Formula, Space group, Theory, Reflectance at 450 nm [%], Reflectance at 550 nm [%], Reflectance at 633 nm [%], Reflectance at 650 nm [%]
AuCu3-type YSn3, Pm-3m, r2SCAN, 70, 73, 72, 74